At the r2SCAN+D4 level, BeMg4S4Te (R3m) shows a conduction-band effective mass of 0.28 m_0. According to HSE06 hybrid DFT, V2CuSi (P4/mmm) (remark: without LO-TO splitting) has a top zone-centre optical mode of 352 cm^-1. At the HSE06 hybrid DFT level, ScNb2Al4 (I4/mmm) shows a lowest q = 0 optical phonon frequency ν_opt (minus sign if imaginary) of 139.1 cm^-1. In the lab, unstrained Ta (Im-3m) shows a resistivity of 13.5 μΩ cm (bulk). At the DFT (PBEsol) level, Ta (Im-3m) (-0.5% biaxial strain in the (111) plane) shows an electrical resistivity at 300 K of 12.4 μΩ cm. According to r2SCAN meta-GGA, V4FeNi (P4/mmm) (remark: doubtful) has a theoretical density of 6.905 g/cm3, an average nearest-neighbor distance ⟨d_NN⟩ of 2.538 angstrom, a unit-cell edge length a of 2.969 angstrom, a unit cell dimension c of 8.683 angstrom and an average V-site bond length (14 nearest neighbors) of 2.721 angstrom. At the HSE06 hybrid DFT level, CsYIn2Br6 (R3) (using the CsLaIn2Br6 cell parameters) shows a lowest q = 0 optical phonon frequency ν_opt (minus sign if imaginary) of 26.97 cm^-1. At the MACE-MPA-0+D3(BJ) (machine-learned potential) level, RbZnP (P-6m2) shows an average volume per atom of 26.0 Å³/atom. At the r2SCAN meta-GGA level, Au2GaAlO4 (Pnnm) shows an average volume per atom of 11.6 Å³/atom.